DFT results

## B2 LuAu [Pm-3m], -2% biaxial strain in the (111) plane
GGA-PBE results
electronic DOS in a window of about ±0.2 eV centered on the Fermi energy: 0.487 states/eV per atom
⟨v_F⟩: 7.205 10⁵ m/s
strain energy: 8.306 meV/atom
average in-plane stress (σ_xx + σ_yy)/2 (tensile > 0): -3.086 GPa

## AlTiN [I-4m2, #119]
GGA-PBE results
electronic DOS in a window of about ±0.2 eV centered on the Fermi energy: 0.688 states/eV per atom
orientationally averaged unscreened plasma frequency: 3.085 eV
ab-plane unscreened plasma frequency: 3.370 eV
c-axis unscreened plasma energy: 2.414 eV
direction-averaged resistivity scaling figure of merit (ρ_0λ): 13.15 10⁻¹⁶ Ω m²
in-plane ρ_0 × λ (⊥ c): 10.46 10⁻¹⁶ Ω m²

## WC-type MoP, -0.8% uniaxial strain along [0001]
revPBE results
electronic DOS in a window of about ±0.2 eV centered on the Fermi energy: 0.391 states/eV per atom
⟨v_F⟩: 6.196 10⁵ m/s

## InGaAsSb [R3m, #160]
rev-vdW-DF2 results
electronic DOS in a window of about ±0.2 eV centered on the Fermi energy: 0.139 states/eV per atom

## CrBr2 [P-3m1, #164], at 3 GPa
rVV10 results
electronic DOS in a window of about ±0.2 eV centered on the Fermi energy: 1.105 states/eV per atom
⟨v_F⟩: 1.742 10⁵ m/s
spin polarisation of the electronic states near the Fermi level: 100 %
largest local spin magnetic moment μ_spin: 3.546 Bohr magnetons
enthalpy difference with respect to the C2/m structure: 15.33 meV/atom

## V2Ti [Fd-3m, #227]
GGA-PBEsol results
electronic DOS in a window of about ±0.2 eV centered on the Fermi energy: 2.585 states/eV per atom

## B1 ZrN
GGA-PBE results
electronic DOS in a window of about ±0.2 eV centered on the Fermi energy: 0.337 states/eV per atom
⟨v_F⟩: 10.10 10⁵ m/s

## Ni2MnCo2W5 [P4/mmm, #123]
r2SCAN meta-GGA results
electronic DOS in a window of about ±0.2 eV centered on the Fermi energy: 1.141 states/eV per atom

## TiOHCl [Pmm2, #25], +1.6% biaxial strain in the (001) plane, other dimensions held
GGA-PBE results
electronic DOS in a window of about ±0.2 eV centered on the Fermi energy: 0.365 states/eV per atom
⟨v_F⟩: 2.397 10⁵ m/s
spin polarisation of the electronic states near the Fermi level: 0.17 %
largest local spin magnetic moment μ_spin: 0.840 Bohr magnetons

## ordered Sn0.5Ge0.5 [I-4m2, #119]
GGA-PBE results
electronic DOS in a window of about ±0.2 eV centered on the Fermi energy: 0.456 states/eV per atom
⟨v_F⟩: 12.15 10⁵ m/s

## Co2PtSi6 [Immm]
PW91 results
electronic DOS in a window of about ±0.2 eV centered on the Fermi energy: 0.289 states/eV per atom

## ZrBrCl [P4/nmm, #129]
DFT-LDA results
electronic DOS in a window of about ±0.2 eV centered on the Fermi energy: 1.220 states/eV per atom